Calculations on monoclinic Rb6SeBr2Cl2 (C2/m) with r2SCAN+rVV10 shifted to the HSE06 gap yield a calculated onset above band gap of 0.07 eV, an onset of direct absorption at 10 per μm of 3.17 eV, a direct absorption at 589 nm of 0.00 per μm and an efficiency of an ideal solar cell 0.5 μm thick by direct absorption of 10.4 %.
With r2SCAN+rVV10 shifted to the HSE06 gap, we obtain for InAl4Sb5 (Imm2) a calculated onset above band gap of 0.41 eV, an onset of direct absorption at 10 per μm of 2.55 eV, a direct absorption at 589 nm of 1.9 per μm and an efficiency of an ideal solar cell 0.5 μm thick by direct absorption of 17.7 %.
With r2SCAN+rVV10 shifted to the HSE06 gap, we obtain for monoclinic BiIn3S6 (P2_1/m) a calculated onset above band gap of 0.18 eV, an onset of direct absorption at 10 per μm of 2.84 eV, a direct absorption at 589 nm of 0.00 per μm and an efficiency of an ideal solar cell 0.5 μm thick by direct absorption of 11.6 %.
Calculations on orthorhombic Ba2AlCrTe5 (Cmc2_1) with r2SCAN+rVV10 shifted to the HSE06 gap yield a calculated onset above band gap of 0.41 eV, an onset of direct absorption at 10 per μm of 1.43 eV, a direct absorption at 589 nm of 9.1 per μm and an efficiency of an ideal solar cell 0.5 μm thick by direct absorption of 17.7 %.
With r2SCAN+U shifted to the HSE06 gap, we obtain for tetragonal AlCrSbO6 (P4_2nm) a calculated onset above band gap of 0.19 eV, an onset of direct absorption at 10 per μm of 2.31 eV, a direct absorption at 589 nm of 0.00 per μm and an efficiency of an ideal solar cell 0.5 μm thick by direct absorption of 15.7 %.
With r2SCAN+rVV10 shifted to the HSE06 gap, we obtain for monoclinic RbSrVSe4 (P2_1/m) a calculated onset above band gap of 0.27 eV, an onset of direct absorption at 10 per μm of 2.27 eV, a direct absorption at 589 nm of 0.38 per μm and an efficiency of an ideal solar cell 0.5 μm thick by direct absorption of 17.5 %.
Calculations on monoclinic IrO(Se2O5)(SeO3) (Cc) with r2SCAN+rVV10 shifted to the HSE06 gap yield a calculated onset above band gap of 0.09 eV, an onset of direct absorption at 10 per μm of 1.07 eV, a direct absorption at 589 nm of 14 per μm and an efficiency of an ideal solar cell 0.5 μm thick by direct absorption of 28.6 %.
Calculations on SbSBr (Pnma) with r2SCAN+rVV10 shifted to the HSE06 gap yield a calculated onset above band gap of 0.24 eV, an onset of direct absorption at 10 per μm of 2.99 eV, a direct absorption at 589 nm of 0.00 per μm and an efficiency of an ideal solar cell 0.5 μm thick by direct absorption of 8.9 %.